First-principles data

transition state of the gas-phase oxidative addition Pt(acac)2 + N2H4 → Pt(acac)2(NH2)2, singlet path; acac: acetylacetonate by ωB97X-D3(BJ) (remark: spin-contaminated) -> N-N distance (breaking bond) 2.07 Å, N-N Mayer bond order (breaking bond) 0.56, Pt-N distance (shorter forming bond) 1.97 Å, Pt-N Mayer bond order (shorter forming bond) 0.88, Pt-N distance (longer forming bond) 2.23 Å, Pt-N Mayer bond order (longer forming bond) 0.50
reactant complex of the gas-phase oxidative addition Ir(acac)(cod) + N2H4 → Ir(acac)(NH2)2(cod), singlet; acac: acetylacetonate, cod: 1,5-cyclooctadiene by ωB97X-D3(BJ) -> N-N distance (bond that the reaction breaks) 1.43 Å, N-N Mayer bond order (bond that the reaction breaks) 1.06, Ir-N distance (shorter bond that the reaction forms) 2.32 Å, Ir-N Mayer bond order (shorter bond that the reaction forms) 0.32, Ir-N distance (longer bond that the reaction forms) 3.21 Å, Ir-N Mayer bond order (longer bond that the reaction forms) 0.02